[LDA on r²SCAN+rVV10 geometries] shorted ferroelectric capacitor with P4mm PbZr0.5Ti0.5O3(001) meeting the terminal Ir plane of IrAl(001) at both interfaces, 17 cation planes thick, ending in PbO, ordered alloy, CsCl-type IrAl strained to fit the film, abrupt single-domain model (remark: not checked against measurements; the electrode is strained by up to 5.7%): out-of-plane electric field E_film (negative if opposed to the polarization P) = 0.0 MV/cm
[r²SCAN+rVV10] a shorted capacitor of wurtzite GaN (0001) between N-ended VN(111) electrodes, 8 cation planes thick, rock-salt VN strained to fit the film, abrupt single-domain model (remark: not checked against measurements; an electrode reconstructed; sensitive to spin): out-of-plane electric field E_film (negative if opposed to the polarization P) = 1.8 MV/cm